1. zirconium grain-boundary diffusion along the CSL Σ5 (210)[001] symmetric tilt boundary in face-centred cubic copper: DFT-r2SCAN (remark: this method missed its lab check) segregation energy from its most stable site in bulk Cu (negative if bound) -1.50 eV